DFT results

r2SCAN+rVV10 predicts that the band of the C-C stretch of CH2 bonded to C and Si (mixed with the C-C stretch of CH3 bonded to C; rock of CH3 bonded to C; the lower in wavenumber of 2 such; one mode per cell) at the reacting site after the step O-H* + Si(nPr)Cl3 → O-Si(nPr)Cl2* + HCl on α-Al₂O₃(0001) (hydroxylated, bridging OH: 15.3 nm⁻²) (cell covering 1.4 square nanometres) (remark: not checked against measurements; the product may have lower forms) has an IR intensity per cell with the field normal to the surface of 13 km/mol.